Calculated properties

Cu1 P2 Pd7 in Fmmm, orthorhombic; r²SCAN+rVV10; density of states within about 0.4 eV of the Fermi level: 0.451 states/eV per atom
Ca1 In9 La2 in P4/mmm, tetragonal, neutral In vacancy (V(In)) (site 2 of 4), supercell of 24 atoms; DFT (r2SCAN); density of states within about 0.4 eV of the Fermi level: 0.527 states/eV per atom
Co1 Ni1 Pt2 in P-1, triclinic; WC; density of states within about 0.4 eV of the Fermi level: 1.236 states/eV per atom; spin polarisation near the Fermi level: -51.73 %; largest spin moment on one atom: 1.895 μB
Al1 In1 La1 in P31m, trigonal, neutral In vacancy (V(In)), supercell of 27 atoms; hybrid DFT (HSE06); density of states within about 0.4 eV of the Fermi level: 0.498 states/eV per atom
C1 N1 Nb2 Zr2 in P4mm, tetragonal, neutral Zr vacancy (V(Zr)) (next to 1 N), supercell of 24 atoms; BEEF-vdW; density of states within about 0.4 eV of the Fermi level: 0.777 states/eV per atom
famatinite Cu3SbS4 in I-42m, Li substituting for Sb, 1 in 4; DFT (PBEsol); density of states within about 0.4 eV of the Fermi level: 0.499 states/eV per atom
Al2 C1 V3 in P4132, cubic, Cd atom occupying an Al lattice site (Cd(Al)), 1 of 8 replaced; DFT (PBEsol); density of states within about 0.4 eV of the Fermi level: 0.527 states/eV per atom
marcasite-type RuN2, Ni atom occupying a Ru lattice site (Ni(Ru)), 1 of 8 replaced; optB86b-vdW; density of states within about 0.4 eV of the Fermi level: 0.462 states/eV per atom
As2 La6 S3 Se1 in C2/m, monoclinic, neutral La vacancy (V(La)) (next to 2 As, 3 S and 1 Se), supercell of 36 atoms; WC; density of states within about 0.4 eV of the Fermi level: 0.390 states/eV per atom
Nb5 Si3 in P63/mcm, hexagonal, Bi atom occupying a Si lattice site (Bi(Si)), 16.7% Bi doping; r²SCAN-L (remark: doubtful: the average over energy may be far from the value at the Fermi level itself, and can even change the other way); density of states within about 0.4 eV of the Fermi level: 0.578 states/eV per atom
Mn1 Ni1 Zn6 in P4/mmm, tetragonal, Cu atom occupying a Ni lattice site (Cu(Ni)), 1 of 4 replaced; r²SCAN+rVV10; density of states within about 0.4 eV of the Fermi level: 0.316 states/eV per atom; spin polarisation near the Fermi level: -8.73 %; largest spin moment on one atom: 3.615 μB
Al8 Ca3 Y1 in P3m1, trigonal, Na atom occupying a Ca lattice site (Na(Ca)) (next to 12 Al and 4 Ca), 1 of 9 replaced; hybrid DFT (HSE06); density of states within about 0.4 eV of the Fermi level: 0.419 states/eV per atom
Au8 Ga3 Sn2 in C2/m, monoclinic, Ge atom occupying a Ga lattice site (Ge(Ga)) (8-fold site), 1 of 6 replaced; hybrid DFT (HSE06); density of states within about 0.4 eV of the Fermi level: 0.258 states/eV per atom
HfZr7C4N in R3m; HISS (remark: doubtful: the average over energy may be far from the value at the Fermi level itself, and can even change the other way); density of states within about 0.4 eV of the Fermi level: 0.256 states/eV per atom
Ti3Zn2Ga in C2/m, Al substituting for Ga, 1 in 6; hybrid DFT (HSE06); density of states within about 0.4 eV of the Fermi level: 0.639 states/eV per atom
Cu4 Ga3 Sn1 Sr2 in P-4m2, tetragonal; DFT (r2SCAN); density of states within about 0.4 eV of the Fermi level: 0.417 states/eV per atom
Al1 Fe1 Pd6 in P4/mmm, tetragonal, Tl atom occupying an Al lattice site (Tl(Al)), 1 of 4 replaced; rMS-RPBEl; density of states within about 0.4 eV of the Fermi level: 0.755 states/eV per atom; spin polarisation near the Fermi level: -12.49 %; net spin moment of the cell: 18.35 μB; largest spin moment on one atom: 3.454 μB
Pd5 Te1 Y1 in P4/mmm, tetragonal, neutral Y self-interstitial (Y(i)), supercell of 28 atoms; DFT (r2SCAN); density of states within about 0.4 eV of the Fermi level: 0.339 states/eV per atom
Ga1 Mg1 Pt2 in P63/mmc, hexagonal, neutral Ga vacancy (V(Ga)), supercell of 32 atoms; r²SCAN+SOC; density of states within about 0.4 eV of the Fermi level: 0.399 states/eV per atom
Cr3 Hf2 W1 in R-3m, rhombohedral, Zr atom occupying a Hf lattice site (Zr(Hf)), 12.5% Zr doping; r²SCAN+rVV10; density of states within about 0.4 eV of the Fermi level: 0.610 states/eV per atom
Pd2 Se3 in R-3c, rhombohedral, Te atom occupying a Se lattice site (Te(Se)), 1 of 24 replaced; TM; density of states within about 0.4 eV of the Fermi level: 0.533 states/eV per atom
Nb3V4Sn2 in P-3m1; HISS (remark: doubtful: a missing or small moment may come from starting with too little spin, or none); density of states within about 0.4 eV of the Fermi level: 0.687 states/eV per atom
YCu3O4 in Pm-3n, neutral C interstitial, 32-atom cell; MS0; density of states within about 0.4 eV of the Fermi level: 0.362 states/eV per atom
IrSn2 in Fm-3m, Li substituting for Sn, 1 in 16; hybrid DFT (HSE06); density of states within about 0.4 eV of the Fermi level: 0.411 states/eV per atom